Computed values

[PBEsol] tetragonal Co1 K5 O2 Se1 (No. 123), neutral Co vacancy (V_{Co}), 36-site supercell: total spin magnetic moment of the cell = 7 μB, max. atomic spin moment ms = 1.793 μB
[MVS] Nb2Sb12Te21 (R-3), far pair: total spin magnetic moment of the cell = 4.011 μB, max. atomic spin moment ms = 1.477 μB
[r²SCAN+D3(BJ)] H2HgNCl (Pmma), neutral N vacancy, 40-atom cell: total spin magnetic moment of the cell = 0.999 μB, max. atomic spin moment ms = 0.145 μB
[HSE03] rhombohedral O6 Sc1 Ti2 V1 (No. 146), neutral native Ti interstitial (Ti_{i}), 40-site supercell (remark: doubtful): total spin magnetic moment of the cell = 4 μB, max. atomic spin moment ms = 2.434 μB
[r2SCAN] Li2CuO2 (C2/m), N substituting for O, 1 in 12: total spin magnetic moment of the cell = 5 μB, max. atomic spin moment ms = 0.641 μB
[LC-ωPBE] Li5NbO5 (C2/c), neutral Li vacancy (site 1 of 3), 44-atom cell: total spin magnetic moment of the cell = 1 μB
[PBEsol] trigonal Mg1 S7 Se1 Zn7 (No. 156), neutral Zn vacancy (V_{Zn}) (site 2 of 7), 48-site supercell (remark: doubtful: the moment doesn't fit the electron count, so bands are partly filled on this k-mesh): total spin magnetic moment of the cell = 0.620 μB, max. atomic spin moment ms = 0.096 μB
[r2SCAN] orthorhombic Al1 As2 Ga5 Sb4 (No. 25), neutral As-on-Ga antisite (As_{Ga}) (site 1 of 5), 24-site supercell: total spin magnetic moment of the cell = 0.000 μB, max. atomic spin moment ms = 0.000 μB
[PBEsol] hexagonal B1 Ce1 Pt4 (No. 191), neutral Ce vacancy (V_{Ce}) (6-fold site), 36-site supercell: total spin magnetic moment of the cell = 1.935 μB, max. atomic spin moment ms = 0.432 μB
[HLE17] monoclinic F6 Ge2 Pb1 (No. 12), neutral F vacancy (V_{F}) (site 1 of 2), 36-site supercell: total spin magnetic moment of the cell = 0.994 μB, max. atomic spin moment ms = 0.230 μB
[rVV10] HfSn3S8 (Pm), neutral Sn vacancy (site 1 of 3), 24-atom cell (remark: doubtful): total spin magnetic moment of the cell = 0.222 μB, max. atomic spin moment ms = 0.043 μB
[r²SCAN+rVV10] tetragonal Cs1 Na2 S4 Ta1 (No. 121), Cd substituting for Na (Cd_{Na}), 1 in every 8 substituted: total spin magnetic moment of the cell = 1 μB, max. atomic spin moment ms = 0.174 μB
[PBEsol] monoclinic Al1 Cu2 In1 S2 Se2 (No. 5), As substituting for Se (As_{Se}), 1 in every 10 substituted (remark: doubtful): total spin magnetic moment of the cell = 0.439 μB, max. atomic spin moment ms = 0.057 μB
[PBEsol] BN (F-43m), Cd substituting for B, 1 in 27 (remark: doubtful: the moment doesn't fit the electron count, so bands are partly filled on this k-mesh): total spin magnetic moment of the cell = 0.896 μB, max. atomic spin moment ms = 0.109 μB
[r2SCAN] monoclinic Ag2 Rb2 Se2 Te2 Zr1 (No. 5), neutral Te-on-Ag antisite (Te_{Ag}) (site 2 of 2), 36-site supercell: total spin magnetic moment of the cell = 1 μB, max. atomic spin moment ms = 0.157 μB
[GAM] tetragonal Hf1 O4 Sn1 (No. 119), In substituting for Hf (In_{Hf}), 1 in every 5 substituted: total spin magnetic moment of the cell = 1 μB, max. atomic spin moment ms = 0.142 μB